Calculated properties

Formula  Case  Theory  Remark  Result
Cu2O(100) with 5.6 bridging OH per nm² (a model of copper's native oxide)  reaction Ru(tmm)(CO)3 → Ru(tmm)(CO)2* + CO (Ru(tmm)(CO)3 = tricarbonyl(trimethylenemethane)ruthenium) at a full inhibitor layer of acetic acid (bound by AcOH + OH* → C2H3O2* + H2O; 5.6 per nm²), 1.43 nm² cell  optB88-vdW//r2SCAN+rVV10  not checked against measurements; a surface atom is drawn up, over an unknown barrier; from a constrained structure, not a true saddle; its electronic state is in doubt  ΔETS (vs. separated reactants) 3.71 eV; ETS − EIS, with the adsorbed state as initial state (IS) 4.28 eV; ΔETS, inhibited minus uninhibited surface, each at its best site 3.05 eV
H-free amorphous silicon oxycarbide with 9 at.% C (Si42C10O64 model)  reaction Si-O + H2 → Si-H + H-O of one molecule with one Si-O bond, scission of one 1.7 Å bond chosen for its low-lying transition state, with 3 O and 1 C around the attacked silicon and 2 Si subtending 125° at the leaving oxygen  r2SCAN+rVV10  barely checked against measurements; the glass is a bond-switching model; probably about 0.2 eV too low, to judge by coupled cluster on molecules  ETS (vs. free gas + empty glass) 1.47 eV; activation barrier ΔE‡ referenced to the molecule's most stable precursor state at the bond 1.60 eV
amorphous SiO2 with 4.1 OH per nm²  reaction O-H* + MoF6 → O-MoF5* + HF at a full inhibitor layer of ethanol (bound by EtOH + OH* → C2H5O* + H2O; 3.4 per nm²), 1.45 nm² cell  HSE06-D3(BJ)//r2SCAN+rVV10  not checked against measurements; one patch of a glass that a learned potential made; the slab has a lower form  ΔETS (vs. separated reactants) 1.34 eV; ETS − EIS, with the adsorbed state as initial state (IS) 1.75 eV; reaction energy with the products still adsorbed, referenced to the separated reactants 0.24 eV; E(separated products) − E(separated reactants) 0.48 eV
clean Pt(111)  reaction Ru(C6H6)(chd) → C12H13Ru* + H* (by C-H scission; Ru(C6H6)(chd) = (benzene)(1,3-cyclohexadiene)ruthenium), in-plane cell area 1.07 nm²  r2SCAN+rVV10  this method missed its lab check on barriers; its electronic state is in doubt; the saddle may be that of another motion  ΔETS (vs. separated reactants) -1.31 eV
clean Ru(0001)  reaction Ru(cymene)(chd) → Ru(cymene)* + chd* (Ru(cymene)(chd) = (1,3-cyclohexadiene)(p-cymene)ruthenium), in-plane cell area 1.01 nm²  rev-vdW-DF2//r2SCAN+rVV10  r2SCAN+rVV10 missed its lab check on barriers; a higher saddle may lie on the way; crowded by its periodic images  ΔETS (vs. separated reactants) -2.21 eV; max ΔE‡ from a minimum on the path 0.80 eV
amorphous Si3N4 film surface with NH2 and NH site densities of 4.3 and 4.3 nm⁻², respectively  reaction [C2H3O2]* + Ti(NMe2)4 → NMe2* + [C2H3O2]Ti(NMe2)3 (Ti(NMe2)4 = tetrakis(dimethylamido)titanium) at a full inhibitor layer of acetic acid (bound by AcOH + NH2* → C2H3O2* + NH3; 4.3 per nm²), in-plane cell area 1.16 nm²  rev-vdW-DF2//r2SCAN+rVV10  not checked against measurements; its edge-sharing tetrahedra may be unusually reactive; one patch of a glass that a learned potential made; the slab has a lower form  ΔETS (vs. separated reactants) 2.33 eV; ETS − EIS, with the adsorbed state as initial state (IS) 3.05 eV; reaction energy with the products still adsorbed, referenced to the separated reactants 0.79 eV; E(separated products) − E(separated reactants) -0.41 eV
amorphous Al2O3 with 7.2×10¹⁴ OH/cm²  reaction [C6H6N]* + MoO2Br2 → Br* + [C6H6N]MoO2Br at a full inhibitor layer of aniline (bound by aniline + OH* → C6H6N* + H2O; 4.5 per nm²), in-plane cell area 1.11 nm²  rev-vdW-DF2//r2SCAN+rVV10  not checked against measurements; from a constrained structure, not a true saddle; one patch of a glass that a learned potential made; the slab has a lower form; the top may be a constrained point on the way into the layer  ΔETS (vs. separated reactants) 1.37 eV
bare W(110)  reaction Mo(MeCp)(CO)2(NO) → O* + C8H7MoNO2* (Mo(MeCp)(CO)2(NO) = dicarbonyl(methylcyclopentadienyl)(nitrosyl)molybdenum) at a full inhibitor layer of (dimethylamino)trimethylsilane (bound by SiMe3(NMe2) → SiC5H14N* + ½ H2; 2.0 per nm²), 1.48 nm² cell  optB88-vdW//r2SCAN+rVV10  not checked against measurements; the inhibitors move aside, over an unknown barrier; the top may be a constrained point on the way into the layer  ΔETS (vs. separated reactants) -0.07 eV
bare TiN(100) slab  reaction [C2H3O2]* + WF6 → F* + [C2H3O2]WF5* at a full inhibitor layer of acetic acid (bound by AcOH → C2H3O2* + ½ H2; 5.6 per nm²), less one molecule per cell,, in-plane cell area 1.78 nm²  optB88-vdW//r2SCAN+rVV10  not checked against measurements; from a constrained structure, not a true saddle  ΔETS (vs. separated reactants) -0.35 eV; ETS − EIS, with the adsorbed state as initial state (IS) 1.93 eV
amorphous Si44N62H26 (a model of SiN:H at 20 at.% H concentration)  reaction Si-H + HBr → Si-Br + H2 of one molecule with one Si-H bond, mean value for 3 representative bonds  rev-vdW-DF2 on r2SCAN+rVV10 geometries  barely checked against measurements; the glass is a bond-switching model; probably about 0.2 eV too low, to judge by coupled cluster on molecules; many such bonds gave no path  ETS (vs. free gas + empty glass) 1.59 eV; activation barrier ΔE‡ referenced to the molecule's most stable precursor state at the bond 0.69 eV
clean Co(0001)  reaction MoCp2H2 → C10H11Mo* + H* (by C-H scission; MoCp2H2 = bis(cyclopentadienyl)dihydridomolybdenum), in-plane cell area 0.84 nm²  r2SCAN+rVV10  this method missed its lab check on barriers; a higher saddle may lie on the way  ΔETS (vs. separated reactants) -1.66 eV
α-MoO3 (010), clean surface  ligand transfer O* + BBr3 → O-BBr2* + Br*, which hands Br to a top Mo atom (originally bonded to 6 O), 1.29 nm² slab cell  RPBE//r2SCAN+rVV10  not checked against measurements; a higher saddle may lie on the way; the saddle covers only a later part of the step; the slab may be too thin  apparent activation barrier relative to the separated reactants 1.47 eV